DFT results

HSE06 run on C4H12I4N2 (P-1), at 8 GPa (remark: doubtful: the cell isn't fully relaxed) finished: theoretical smallest direct gap = 2.454 eV
HSE06 run on CrCu2Se4 (I-42m), uniaxial strain ∥ [001]: +1% finished: theoretical smallest direct gap = 1.035 eV
r2SCANh run on ZnNaAs (P6_3/mmc) finished: theoretical smallest direct gap = 1.431 eV
AM05 run on Ga2ScN3 (Amm2), lattice fixed to that of ScAl2N3 finished: theoretical smallest direct gap = 1.247 eV
rev-vdW-DF2 run on cadmium telluride (R-3m) finished: theoretical smallest direct gap = 0.796 eV [experiment: CdTe (F-43m): band gap = 1.45 eV (298 K)]
WC run on ferruccite (NaBF4) (Cmcm), +2.4% uniaxial strain along [001], other dimensions held finished: theoretical smallest direct gap = 8.316 eV
B3PW91 run on VMgPO6 (Cm) finished: theoretical smallest direct gap = 4.226 eV
MS-PBEl run on Sn2SrBa2O7 (I4/mmm) finished: theoretical smallest direct gap = 2.972 eV
LDA run on Zn4S2SeTe (Pm), -0.8% isotropic strain within the (001) plane finished: theoretical smallest direct gap = 0.651 eV
HSE06 run on In3SrBa2Si3H3 (R3) finished: theoretical smallest direct gap = 1.532 eV, median energy of the optical transitions = 3.357 eV
r2SCAN+rVV10 run on ordered SnSe0.5Te0.5 (Cm), lattice fixed to that of Pb2SeTe finished: theoretical smallest direct gap = 1.005 eV
PBE0 run on Ga3AlTe3Se (Cm) finished: theoretical smallest direct gap = 2.141 eV